First-principles data

Formula	Space group	Theory	Mean distance from the O site to its 2 nearest neighbours [Å]
C18H10O2	P21/c	r²SCAN+D3(BJ)	1.377
C5H10N2O2	C2/c	HSE06+D3	1.429
C8H4N2O2	P21/c	HSE06+D3	1.366
C26H16O2	P2/c	r²SCAN+D3(BJ)	1.374